crystal & case & theory & remark & energy change on moving the defect from bulk MoSi₂ to the boundary (negative if energetically favourable) [eV] \\
\hline
diffusion of the Mo vacancy along the coincidence interface of tetragonal MoSi2(110) with N-terminated wurtzite AlN(000-1) & 4:9 heterointerface supercell, azimuthal angle 0.1°, misfit strain of -2.8% and -3.1% accommodated in AlN & r²SCAN & this method missed its lab check; an idealized interface & -2.63 \\
diffusion of the Mo self-interstitial along the coincidence interface of tetragonal MoSi2(110) with Ti(0001) & coincidence lattice with 4:9 surface cells, θ = 0.1°, ε(Ti) = 2.8%, 2.5% & r²SCAN & this method missed its lab check; an idealized interface; metastable, as the host can rebuild around the defect & -5.61 \\
diffusion of the Mo vacancy along the coincidence interface of tetragonal MoSi2(110) with Si-terminated 3C-SiC(111) & 4:9 heterointerface supercell, azimuthal angle 0.1°, misfit strain of -2% and -2.3% accommodated in SiC & RPBE & the same calculation in r2SCAN missed its lab check; an idealized interface; may depend on the cell's width & -1.38 \\
diffusion of the Si self-interstitial along the (103)[010] symmetric tilt grain boundary in C11b MoSi2 & - & RPBE & not checked against measurements & -0.78 \\